Computed values

Task: estimate the DFT-PBEsol result for TlAl2CAs (P4mm, #99) (biaxially strained by +3% in the (001) plane).
Answer: elastic strain energy 13.34 meV/atom and mean biaxial stress (tension positive) 3.483 GPa

Task: estimate the optB88-vdW result for ZrPtSi (F-43m, #216).
Answer: VRH Poisson's ratio 0.328, longitudinal wave velocity of the polycrystalline aggregate 5.095 km/s, shear sound speed (polycrystalline) 2.577 km/s and θD^el 320.8 K